| crystal | system | method | remark | result |
|---|---|---|---|---|
| aqueous cleavage of the Si-O bond of Si(CH2NH2)(OH)2-OSiH3 (a cluster model of a low-k film or a silane's monolayer) by HF2⁻ | 3 added explicit waters, c(etchant) = 1 mol/L, along the associative path | ωB97M-V/SMD//B3LYP-D4 | this method missed its lab check | free energy of the pre-reaction complex with respect to the isolated reactants at 25 °C -36.1 kJ/mol; activation free energy from the separated reactants to the first transition state (Si–F bond formation) at 25 °C -22.0 kJ/mol; Gibbs free energy of the intermediate (adduct) relative to the separated reactants at 25 °C -42.6 kJ/mol; ΔG(isolated reactants → transition state 2) for cleavage of the Si–O bond at 25 °C 6.3 kJ/mol; Gibbs energy ΔG of the post-reactive complex relative to the reactants at infinite separation (25 °C) -20.6 kJ/mol |
| Sc-doped wurtzite AlN with Sc on 8.33% of cation sites | (0001) film, in-plane biaxial strain +2%, a single quasi-random Al44Sc4N48 configuration | HSE06 on r2SCAN+rVV10 geometries | this method missed its lab check | calculated band gap (counting any defect levels) 5.1 eV |